Q: What does r2SCAN meta-GGA give for monoclinic B$_{2}$Fe$_{3}$Zn (C2/m)?
A: The ρ × λ (worst axis) is 31.3 ×10⁻¹⁶ Ω m².

Q: What does r2SCAN meta-GGA give for triclinic Al$_{3}$Fe$_{3}$Si$_{2}$ (P$\bar{1}$)?
A: The ρ × λ (worst axis) is 128 ×10⁻¹⁶ Ω m².

Q: What does r2SCAN meta-GGA give for tetragonal Al$_{4}$Pd$_{3}$PtY$_{2}$ (P$\bar{4}$m2)?
A: The ρ × λ (worst axis) is 18.6 ×10⁻¹⁶ Ω m².

Q: What does r2SCAN meta-GGA give for rhombohedral GaMgPdSr (R3m)?
A: The ρ × λ (worst axis) is 42.2 ×10⁻¹⁶ Ω m² and the current spin polarization is -15 %.